At the LAK on r²SCAN geometries level, an O atom (bonded to 2 In, 1 Ga and 1 Zn; 3.57 Å from the defect) at an O vacancy (charge +2; the missing O was bonded to 2 In and 1 Zn; nearest metals Zn at 2.0 Å, In at 2.5 Å, In at 2.6 Å, Zn at 2.8 Å and Zn at 3.0 Å) in amorphous InGaZnO4 (cooled at 270 K/ps) (remark: such values missed their lab check; a learned potential made the glass; includes a lasting rearrangement of the glass) shows an oxygen-17 quadrupolar coupling C_Q of 2.96 MHz.